Calculated properties

Formula; Symmetry; System; Method; Result
MnCu3Te2Se2; Cmm2; -; r2SCAN meta-GGA; lowest optical phonon at the zone centre (negative if imaginary) 61.17 cm⁻¹
V2Cr3; I4/mmm; -3% biaxial strain in the (001) plane; DFT (PBEsol); "density of states within about 0.2 eV of the Fermi level 0.619 states/eV per atom; energy relative to the unstrained cell 36.19 meV/atom; mean in-plane stress, positive in tension -16.64 GPa"